First-principles data

* ordered GaAs0.2Sb0.8 [No. 44]: PET-OMAD-S+D3(BJ) (machine-learned potential) (remark: without LO-TO splitting) highest optical phonon frequency at Γ 254 cm-1
* ZrTaTi2Si4 [No. 6]: DFT (PBEsol) Debye temperature from elastic constants 528.8 K
* InGa2N3 [Imm2], +2% biaxial strain in the (100) plane, other dimensions held: GAM calculated bandgap 0.34 eV
* LuBr2Cl [No. 1], on the lattice of InBr2Cl: r2SCAN+rVV10 mean nearest-neighbour (NN) spacing 2.644 Å, average of the 6 shortest interatomic distances from the Lu site 2.671 Å